DFT results

Calculations on Ge2AsP (space group Aem2) (2:2 superlattice) with r2SCAN yield an As–neighbour distance averaged over the 5 closest atoms of 2.605 Å.